First-principles data

Within r²SCAN+rVV10, the etch step *Hf + *OH + HF(g) + HF(g) → *Hf-F + HF(g) + H2O(g) (HF turning OH into H2O, with a second HF as the proton's relay) on hydroxylated monoclinic HfO2(-111) with 2.3 terminal OH, 2.3 bridging OH and 2.3 H2O per nm² (periodic surface cell, 1.31 nm² in area) (remark: not checked against measurements; a better way to the gas may need less; the product is barely a minimum) is found to have a desorption energy of the two gaseous products together of 2.18 eV. Within HSE06-D3(BJ)//r²SCAN+rVV10 with a CCSD(T) cluster correction, the etch step (*O)2Si(CH3)2 + HF(g) + HF(g) → (*O)2SiF(CH3) + CH4(g) + HF(g) (HF replacing CH3, with a second HF as the proton's relay) on a-SiO2 with a surface Si-CH3 concentration of 4.1 × 10¹⁴ cm⁻² (at the silicon atom that originally has 1.64 and 1.65 Å Si-O bonds and 1.84 and 1.85 Å Si-C bonds, losing the 1.85 Å bond, 1.45 nm² per cell) (remark: not checked against measurements; a better way to the gas may need less; may include the release of crowding strain; one patch of a glass that a learned potential made; one site of one small amorphous model) is found to have a desorption energy E_des of both gas-phase products of 0.49 eV.